Calculated properties

| compound | symmetry | functional | field gradient Vzz (Ga) [×10²¹ V/m²] | field gradient's asymmetry (Ga) | quadrupole coupling size (Ga) [MHz] | highest NQR line (Ga) [MHz] |
|---|---|---|---|---|---|---|
| La2CoInGa | P4/mmm, No. 123 | r²SCAN | -20.7 | 0.00 | 85.7 | 42.8 |